MACE-MPA-0 (machine-learned potential) gives the (100) surface of Pt7ZnSi2 (I4/mmm) (5.9 Å film) a surface energy γ of 1.66 J m⁻².
BEEF-vdW predicts that SnZnY₂ (P2₁/m, #11) (remark: doubtful: it includes the strain energy of another functional's geometry) has an E_form of -0.54 eV/atom.
HSE12+SOC predicts that the (010) facet of SnPb₃SSe₃ (Cm, #8) (4.2 Å slab) (remark: doubtful: it includes the strain energy of another functional's geometry) has a surface energy γ of 0.12 J m⁻².
r2SCAN predicts that Mn₂PbCl₆ (P3̄1m, #162) has a unit-cell edge length a of 6.537 Å, a cell parameter along the c axis of 6.244 Å, a crystal density of 3.807 g/cm3, a mean nearest-neighbour distance of 2.573 Å and a separation of the closest pair of atoms of 2.530 Å.
rMS-RPBEl predicts that CsHg2GaTe4 (I222) (remark: doubtful: it includes the strain energy of another functional's geometry) has an E_form of -0.49 eV/atom.
HSEsol gives the neutral V_Cu defect in CuGe (P6₃/mmc, #194) (supercell of 32 atoms) a DOS near EF (about ±0.4 eV) of 0.274 states/eV per atom.
HSE06 gives a neutral Mn interstitial in SrB2MnO6 (R-3) (40-atom cell) (remark: doubtful) a theoretical max. energy gap near EF of 1.421 eV.
HSE06 gives the (100) facet of CuThPO (P4/nmm, #129) (3.9 Å slab) a theoretical Eg (direct) of 0.529 eV.
HSE06 gives Rh₂LaSi₂ (Fmmm, #69) a DOS near EF (about ±0.4 eV) of 0.343 states/eV per atom.
HSE06 gives Sn substituting for V in Ta2VO6 (P42/mnm) (1 in 4) (remark: not the ground state; doubtful: it includes the strain energy of another functional's geometry) a ΔE_sub of 4.91 eV.
PBEsol predicts that the (110) facet of Ga₃PdSc₄ (P4/mmm, #123) (7.0 Å slab) has a WF of 3.93 eV.
r2SCAN+D3(BJ)-ATM gives the neutral C_N defect in Mo₃NbC₂N₂ (P6̄m2, #187) (supercell of 32 atoms) a DOS near EF (about ±0.4 eV) of 0.262 states/eV per atom.